Calculated properties

crystal & space group & method & theoretical onset above band gap [eV] & onset of direct absorption at 10 per μm [eV] & direct absorption at 589 nm [per μm] & efficiency of an ideal solar cell 0.5 μm thick by direct absorption [%] \\
\hline
Sn3S2Br2 & C2/m & r2SCAN+rVV10 shifted to the HSE06 gap & 0.47 & 2.47 & 2.9 & 18.4 \\
OsRb₄O₄ & No. 12 & r2SCAN shifted to the HSE06 gap & 0.09 & 4.44 & 0.00 & 6.1 \\